Simulation summary

Task: estimate the r2SCAN result for nitrogen substituting for oxygen in amorphous InGaZnO₄ (O site, d(O–In) = 2.06, 2.21, 2.24 Å and d(O–Zn) = 2.16 Å in the defect-free structure) (remark: a learned potential made the glass; not checked against measurements, and a related check on crystals missed; the RPA puts such levels lower in energy; one site in one model; includes a lasting rearrangement of the glass).
Answer: transition level below conduction band (+1/-1) 1.12 eV